Si, Zn_Si-Cu_i pair, charge +1, spin 1, about C3v symmetry, nucleus: Si with 4 Si at 2.35 Å, 3.83 Å from the atom with the most spin, mean of 3 alike
functional: r2SCAN on HSE06 geometries
remark: the ground state is unsure; probably depends on the cell's size
atomic spin population (Voronoi partitioning): 0.030 electrons